formula  system  functional  remark  result
hydroxylated monoclinic ZrO2(-111), with 4.5 bridging OH per nm²  reaction [C4H9S]* + HfCl4 → Cl* + [C4H9S]HfCl3 at a full inhibitor layer of butanethiol (bound by BuSH + OH* → C4H9S* + H2O; 3.0 per nm²), less one molecule per cell,, 1.33 nm² cell  ωB97M-V//r2SCAN+rVV10  not checked against measurements  reaction energy (from the separated reactants to the separated products) 0.62 eV
the reaction RuCl2(CO)* → RuCl(CO)* + Cl* on Ru/Si-terminated CsCl-type RuSi(110)  -  r2SCAN+rVV10//rev-vdW-DF2  this method puts whole depositions too far uphill  reaction energy (each species adsorbed separately) 0.16 eV
splitting of SiCl2SiCl3* into SiCl3* and SiCl2* on the C54-TiSi2(111) surface with silicon as the outermost layer  -  r2SCAN+rVV10//rev-vdW-DF2  not checked against measurements  reaction energy (each species adsorbed separately) -0.19 eV
the reaction AlH(CH3)2* → Al(CH3)2* + H* on Al-terminated θ-CuAl2(001)  -  optB88-vdW//rev-vdW-DF2  this method puts whole depositions too far uphill  reaction energy (each species adsorbed separately) 0.48 eV
*W(CO) → *W + *CO on W(110)  -  RPBE//rev-vdW-DF2  this method puts whole depositions too far uphill  reaction energy (each species adsorbed separately) 0.14 eV
splitting of chemisorbed CH2OH into adsorbed HCHO and a hydrogen adatom on Al-terminated Al3Ti(110)  -  optB88-vdW//rev-vdW-DF2  not checked against measurements  reaction energy (each species adsorbed separately) -0.46 eV
the reaction SiClI* → SiI* + Cl* on Co/Si-terminated CoSi(100)  -  rev-vdW-DF2  not checked against measurements  reaction energy (each species adsorbed separately) -0.06 eV
α-cristobalite SiO2(101) with 4.9 single silanols per nm²  etch step (*O)3TiF + HF(g) + H2O(g) → (*O)2TiF2···*OH + H2O(g) (HF adding across the Ti-O back bond, with H2O as the proton's relay; Ti in place of the reacting Si atom), 1.63 nm² cell  RPBE//r2SCAN+rVV10  not checked against measurements  reaction energy (from the separated reactants to the separated products) -0.15 eV; reaction energy (from the separated reactants to the separated products, at the best site found) -0.50 eV; reaction energy (from the separated reactants to the adsorbed products, before desorption) -0.56 eV
OH-terminated amorphous HfO2 (6.7 OH nm⁻²)  reaction O-H* + HfCp(NMe2)3 → O-Hf(C5H5)(NMe2)2* + HNMe2 (HfCp(NMe2)3 = (cyclopentadienyl)tris(dimethylamido)hafnium) at a full inhibitor layer of (dimethylamino)trimethylsilane (bound by SiMe3(NMe2) + H* → SiC3H9* + C2H7N; 2.5 per nm²), 1.19 nm² periodic slab model  rev-vdW-DF2//r2SCAN+rVV10  not checked against measurements; a surface atom is drawn up, over an unknown barrier; one patch of a glass that a learned potential made  reaction energy (from the separated reactants to the adsorbed products) 0.53 eV
the reaction CH3Br* → CH3* + Br* on Si-terminated tetragonal MoSi2(112)  -  optB88-vdW//rev-vdW-DF2  not checked against measurements  reaction energy (each species adsorbed separately) -2.30 eV
the reaction CH3C(CH)C(CH2)CH3* + O* → CH3C(CH)C(CH)CH3* + OH* on Ru(10-11)  -  r2SCAN+rVV10//rev-vdW-DF2  not checked against measurements  reaction energy (each species adsorbed separately) -0.05 eV
*Co(PF3)4 → *Co(PF3)3 + *PF3 on the Si-terminated (111) facet of CoSi2  -  rev-vdW-DF2  this method puts whole depositions too far uphill; the surface itself rearranges  reaction energy (each species adsorbed separately) -1.87 eV
reaction AlH(Me-amd)* → Al(Me-amd)* + H* on Rh(111)  Me-amd: N,N'-dimethylacetamidinate  RPBE//rev-vdW-DF2  this method puts whole depositions too far uphill  reaction energy (each species adsorbed separately) -0.01 eV
H-covered 4H-SiC(000-1)  reaction H* + H* → H2(g) (recombinative desorption) at two neighbouring top atoms (C-H and C-H), 0.98 nm² simulation cell  HSE06-D3(BJ)//r2SCAN+rVV10  not checked against measurements; its electronic state is in doubt  reaction energy (to the adsorbed products, before desorption) 4.31 eV; desorption energy of the gaseous product 0.09 eV
amorphous Si3N4 with 4.3 NH2 and 4.3 NH per nm²  reaction Ru(tmm)(CO)3 → Ru(tmm)(CO)2* + CO (Ru(tmm)(CO)3 = tricarbonyl(trimethylenemethane)ruthenium) at a full inhibitor layer of HCOOH (bound by HCOOH + NH2* → CHO2* + NH3; 4.3 per nm²), less one molecule per cell,, 1.16 nm² cell  HSE06-D3(BJ)//r2SCAN+rVV10  not checked against measurements; its edge-sharing tetrahedra may be unusually reactive; one patch of a glass that a learned potential made; the separated products may be too high; the slab has a lower form  reaction energy (from the separated reactants to the separated products) 0.77 eV
scission of surface-bound Al(C2H5)2F into surface-bound Al(C2H5)F and C2H5 on the Al/Ir termination of IrAl(110)  -  r2SCAN+rVV10//rev-vdW-DF2  this method puts whole depositions too far uphill  reaction energy (each species adsorbed separately) -0.22 eV
surface reaction between MoOCl4* and SiH3* giving MoOCl3* and SiH3Cl* on molybdenum (110)  -  optB88-vdW//rev-vdW-DF2  this method puts whole depositions too far uphill  reaction energy (each species adsorbed separately) -0.06 eV
the reaction SiH* → H* + Si* on Ir(211)  -  RPBE//rev-vdW-DF2  not checked against measurements  reaction energy (each species adsorbed separately) -0.31 eV
Si40C44H60 model of a-SiC:H at 42 at% H  reaction Si-C + HF → Si-F + H-C of one molecule with one Si-C bond, at one typical 1.92 Å bond of the attacked SiC4 unit, leaving-group C attached to 2 H and 2 Si, its other bonds at 103°, 109° and 120° to this one  rev-vdW-DF2 on r2SCAN+rVV10 geometries  the same calculation in r2SCAN+rVV10 missed its lab check on reaction energies; the glass is a bond-switching model  reaction energy (from the free gas and the empty glass, negative if favourable) 0.07 eV
reaction CH3* + O* → CH2* + OH* on the Co(0001) surface  -  RPBE//rev-vdW-DF2  not checked against measurements  reaction energy (each species adsorbed separately) 0.46 eV
Si(111), with one H on each top Si atom  etch step (*Si)GeCl3 → *SiCl + GeCl2(g) (GeCl2 leaving), 1.15 nm² cell  RPBE//r2SCAN+rVV10  not checked against measurements  reaction energy (to the adsorbed products, before desorption) -0.03 eV
otherwise H-passivated Ge(001)-2×1 surface  reaction SiH2CH3* → SiH* + CH4(g) (elimination from an adsorbed fragment; the group's CH3 leaves with one of its own H atoms) at the two atoms of one dimer (Ge-SiH2CH3 and Ge-H), 2.56 nm² simulation cell  r2SCAN+rVV10  not checked against measurements  reaction energy (to the separated products) 1.77 eV; reaction energy (to the adsorbed products, before desorption) 1.61 eV; desorption energy of the gaseous product 0.16 eV
clean SrO-terminated (001) surface of tetragonal SrTiO3  etch step Br2(g) → Br (on 1 O and 2 Sr) + Br (on 2 Sr) (Br2 breaking its Br-Br bond), in-plane supercell area: 1.21 nm2  r2SCAN+rVV10  not checked against measurements  reaction energy (from the separated reactants to the product) -1.89 eV
scission of surface-bound CH3N(C)CHCH2N(CH2)CH2 into surface-bound CH3N(C)CHCH2 and CH2NCH2 on the Al/Co termination of CoAl(110)  -  r2SCAN+rVV10//rev-vdW-DF2  not checked against measurements; the slab's lower magnetic state isn't used  reaction energy (each species adsorbed separately) -0.51 eV
OH-terminated amorphous TiO2 (4.1 OH nm⁻²)  reaction [C4H9S]* + Ru(tmm)(CO)3 → [C4H9S]Ru(tmm)(CO)2* + CO (Ru(tmm)(CO)3 = tricarbonyl(trimethylenemethane)ruthenium) at a full inhibitor layer of butanethiol (bound by BuSH + OH* → C4H9S* + H2O; 2.7 per nm²), less one molecule per cell,, 1.46 nm² periodic slab model  r2SCAN+rVV10  not checked against measurements; one patch of a glass that a learned potential made  reaction energy (from the separated reactants to the adsorbed products) 0.01 eV; reaction energy (from the separated reactants to the separated products) 0.20 eV
dissociation of CH2N* into HCN* and H* on the Si-terminated HfSi(210) surface (lattice parameters b < c < a)  -  rev-vdW-DF2  not checked against measurements  reaction energy (each species adsorbed separately) 0.64 eV
the reaction SiCl(CH3)3* → Si(CH3)3* + Cl* on Ni(111)  -  r2SCAN+rVV10//rev-vdW-DF2  not checked against measurements  reaction energy (each species adsorbed separately) -0.90 eV
amorphous phase of MgAl2O4  reaction Al-O + H2O → Al-OH + H-O of one molecule with one Al-O bond, one scissile bond of 1.83 Å selected for a low-lying transition state, with 4 O around the target Al and 3 Al around the leaving O, whose other bonds are at 112° and 131° to it  r2SCAN+rVV10  this method missed its lab check on reaction energies; a learned potential made the glass; other bonds change too; the search is unsure in glasses with a metal; includes a lasting rearrangement of the glass  reaction energy (from the free gas and the empty glass, negative if favourable) -0.57 eV
F-terminated Si0.5Ge0.5(100)-(2×1) surface with one F per dimer atom  etch step (*Ge)(*Si)SiF2 + H(g) → (*Si)SiHF2 + *Ge• (H• breaking the Si-Ge back bond, from the Si side; once the site has reacted with 1 F2), site where one silicon atom initially binds F, F, Si and Ge at 1.59, 1.59, 2.34 and 2.38 Å respectively, in-plane cell area 1.22 nm²  r2SCAN+rVV10  not checked against measurements; its electronic state is in doubt; one random arrangement of the alloy  reaction energy (from the separated reactants to the product) -1.43 eV
clean Cu(111)  reaction [C5H7O2]* + Zr(NMe2)4 → NMe2* + [C5H7O2]Zr(NMe2)3* (Zr(NMe2)4 = tetrakis(dimethylamido)zirconium) at a full inhibitor layer of acetylacetone (enol) (bound by Hacac → C5H7O2* + ½ H2; 2.7 per nm²), 1.48 nm² periodic slab model  optB88-vdW//r2SCAN+rVV10  not checked against measurements; a product has no bond to the surface, and might desorb  reaction energy (from the separated reactants to the adsorbed products) -1.92 eV
Mo(NH)F3* → Mo(HF)NF2* on the Mo/N-terminated β-Mo2N(001) surface  -  r2SCAN+rVV10//rev-vdW-DF2  this method puts whole depositions too far uphill  reaction energy (each species adsorbed separately) 1.96 eV
amorphous phase of Hf2Si2O5N2  reaction Si-N + HF → Si-F + H-N of one molecule with one Si-N bond, at one 1.78 Å bond picked for a low transition state and for a low product, with the attacked Si bonded to 3 O and 1 N, and the leaving N to 3 Si at angles of 116° and 120° to the bond  r2SCAN+rVV10  this method missed its lab check on reaction energies; a learned potential made the glass; the search is unsure in glasses with a metal; the molecule splits at another bond first  reaction energy (from the free gas and the empty glass, negative if favourable) -2.62 eV